formula & space group & method & reflectance (450 nm) [%] & reflectance (550 nm) [%] & reflectance (633 nm) [%] & reflectance (650 nm) [%] \\
\hline
HfPt2Au & P4/mmm & r2SCAN & 49 & 51 & 49 & 48 \\
Fe6Ga2C & P4/mmm & r2SCAN & 46 & 49 & 53 & 54 \\
Ca$_4$Tl$_3$Sn & P4/mmm & r2SCAN & 48 & 64 & 77 & 78 \\
NbV$_2$W$_2$ & R$\bar{3}$m & r2SCAN & 55 & 59 & 60 & 60 \\